Calculated properties

Task: estimate the r2SCAN+D3(BJ)-ATM+SOC result for the (100) surface of BaCu₂GaS₄ in No. 121 (12.7 Å slab) (remark: doubtful: it includes the strain energy of another functional's geometry).
Answer: surface energy 0.48 J/m²

Q: What does DFT-r2SCAN give for the (112̄0) surface of Na₅HCl₄ in No. 166 (5.8 Å slab)?
A: The surface energy is 0.40 J/m².

Q: What does DFT (LDA) give for the (101) surface of Mg₃Au₂In in No. 123 (9.5 Å slab) (remark: doubtful: it includes the strain energy of another functional's geometry)?
A: The surface energy is 1.09 J/m².

Q: What does DFT-HSE06 give for the (100) surface of CaPt₂AlGe in No. 129 (6.1 Å slab) (remark: doubtful: it includes the strain energy of another functional's geometry)?
A: The surface energy is 1.07 J/m².

Q: What does DFT-HSE06 give for the (100) surface of BaCaCuO₃ in No. 12 (6.2 Å slab) (remark: doubtful: it includes the strain energy of another functional's geometry)?
A: The surface energy is 0.53 J/m².

Q: What does DFT-PBEsol give for the (11-20) surface of Zr2Ni3Sn2 in R3m (8.7 Å film)?
A: The surface energy is 1.78 J/m².

Q: What does optPBE-vdW give for the (112̄0) surface of RbZnP in No. 194 (4.1 Å slab) (remark: doubtful: it includes the strain energy of another functional's geometry)?
A: The surface energy is 0.45 J/m².

Q: What does DFT-HSE06 give for the (112̄0) surface of BaHfP₂ in No. 166 (7.8 Å slab) (remark: doubtful: it includes the strain energy of another functional's geometry)?
A: The surface energy is 0.77 J/m².

Task: estimate the DFT-HSE06 result for the (110) surface of W₂MoGe₃Si₃ in No. 107 (6.9 Å slab) (remark: doubtful: it includes the strain energy of another functional's geometry).
Answer: surface energy 2.26 J/m²

Task: estimate the DFT (LDA) result for the (101) surface of TaCo₈ in No. 139 (9.6 Å slab) (remark: doubtful: it includes the strain energy of another functional's geometry).
Answer: surface energy 3.50 J/m²

Task: estimate the vdW-DF-C09 result for the (010) surface of HgZnS2 in Pmc21 (20.7 Å film).
Answer: surface energy 0.47 J/m²

Task: estimate the DFT-PBEsol result for the (110) surface of Hf₄ZrC₅ in No. 139 (6.9 Å slab).
Answer: surface energy 1.97 J/m²

Task: estimate the DFT (LDA) result for the (101) surface of Li6S2Se in I4/mmm (7.9 Å film) (remark: doubtful: it includes the strain energy of another functional's geometry).
Answer: surface energy 0.55 J/m²

Task: estimate the DFT-r2SCAN result for the (100) surface of Hf₂PdSi₂ in No. 12 (4.5 Å slab).
Answer: surface energy 2.19 J/m²

Q: What does HSE12+SOC give for the (111) surface of L12 NbRh₃ (8.9 Å slab) (remark: doubtful: it includes the strain energy of another functional's geometry)?
A: The surface energy is 2.70 J/m².

Task: estimate the DFT-r2SCAN result for the (001) surface of anti-B-sesquioxide-type Mg₃N₂ (10.6 Å slab).
Answer: surface energy 2.38 J/m²